## a-InGaZnO$_4$, O atom (bonded to 2 In and 1 Zn; 3.64 Å from the defect) at an O vacancy holding one H (charge +1; as H on metal; the missing O was bonded to 3 In and 1 Zn; nearest metals In at 2.1 Å, In at 2.3 Å, In at 2.4 Å, Zn at 2.4 Å and Zn at 3.0 Å)
HSE06 on r2SCAN geometries results
remark: such values missed their lab check; a learned potential made the glass
C_Q(¹⁷O): 5.09 MHz